crystal, space group, method, energy of formation [eV/atom]
Ti₃VPt₁₂, P4/mmm, r2SCAN, -0.8
LiTlScCl5, C2/c, r2SCAN+rVV10, -2.1
BaMg3Rh, Pm-3m, r2SCAN, -0.3
Sr₄Ge₅Si₂, P2/m, r2SCAN, -0.5